AlN (space group R3m), at a temperature of 600 K by r²SCAN → lattice contribution to the thermal conductivity 90 W/m·K, isotope-pure lattice thermal conductivity (LTC) 90 W/m·K, polycrystalline lattice thermal conductivity (100 nm grain size) 52 W/m·K, lattice thermal diffusivity 26 mm²/s, CV per unit volume 3.43 MJ/(m³ K), heat-capacity-weighted anharmonic linewidth-to-frequency ratio in percent 0.49
P2S3 (space group Pmn21), at 300 K by r2SCAN+rVV10 → lattice contribution to the thermal conductivity 4.2 W/m·K, isotope-pure lattice thermal conductivity (LTC) 4.2 W/m·K, polycrystalline lattice thermal conductivity (100 nm grain size) 3.4 W/m·K, lattice thermal diffusivity 2.9 mm²/s, CV per unit volume 1.42 MJ/(m³ K), heat-capacity-weighted anharmonic linewidth-to-frequency ratio in percent 1.2